{"compound": "tetragonal hafnium silicon telluride (HfSiTe)", "space_group": "P4/nmm, no. 129", "method": "r²SCAN", "magnetic moment per atom [μB per atom]": 0.00}
{"compound": "Sr2TiMoO6", "space_group": "I4/m", "method": "r²SCANh", "magnetic moment per atom [μB per atom]": 0.00}
{"compound": "tetragonal CdSr₂", "space_group": "I4/mmm, no. 139", "method": "r²SCAN", "magnetic moment per atom [μB per atom]": 0.00}
{"compound": "TaNbH2Se4", "space_group": "P-6m2", "method": "r²SCAN+rVV10", "magnetic moment per atom [μB per atom]": 0.00}
{"compound": "orthorhombic rubidium tin triiodide (RbSnI₃)", "space_group": "Pnma, no. 62", "method": "GGA-PBE", "magnetic moment per atom [μB per atom]": 0.00}
{"compound": "orthorhombic RbS", "space_group": "Pbam, no. 55", "method": "r²SCAN+rVV10", "magnetic moment per atom [μB per atom]": 0.00}
{"compound": "trigonal IrRuNaO₆", "space_group": "P312, no. 149", "method": "HSE", "magnetic moment per atom [μB per atom]": 0.00}
{"compound": "orthorhombic Ga₃ZnNiGd", "space_group": "Cmcm, no. 63", "method": "r²SCAN", "magnetic moment per atom [μB per atom]": 0.00}
{"compound": "tetragonal Fe₄Ni₁₁S₁₆", "space_group": "I4̄2m, no. 121", "method": "r²SCAN", "magnetic moment per atom [μB per atom]": 0.00}
{"compound": "hexagonal BiAgSr", "space_group": "P6₃/mmc, no. 194", "method": "r²SCAN", "magnetic moment per atom [μB per atom]": 0.00}
{"compound": "ScF3", "space_group": "I-4", "method": "r²SCAN", "magnetic moment per atom [μB per atom]": 0.00}
{"compound": "triclinic Si₅N₂S₃Cl₁₀", "space_group": "P1, no. 1", "method": "r²SCAN+D4", "magnetic moment per atom [μB per atom]": 0.00}